Task: estimate the PBEsol result for LiNbO3 (R-3c) (on the lattice of LiUO3).
Answer: mean nearest-neighbour distance 2.093 angstrom and average of the 6 shortest interatomic distances from the Nb site 2.048 angstrom

Q: What does r2SCAN give for Pt2Mo-type VNi2 (Immm) (+3% shear strain between [010] and [100])?
A: The mean nearest-neighbour distance is 2.470 angstrom, the shortest V–X distance (X in the first shell) is 2.481 angstrom and the d_max from V to its first coordination shell is 2.534 angstrom.